{"formula": "MgO (100) [Fm-3m]/InP (100) [F-43m] interface", "xc": "r²SCAN+rVV10 with HSE06 band edges", "valence offset (film less substrate) [eV]": -2.34, "conduction offset (film less substrate) [eV]": 2.97}
{"formula": "NaMgF3 (001) [Pnma]/Sr3P2O8 (01-12) [R-3m] interface", "xc": "r²SCAN+rVV10 with HSE06 band edges", "valence offset (film less substrate) [eV]": -2.18, "conduction offset (film less substrate) [eV]": -0.108}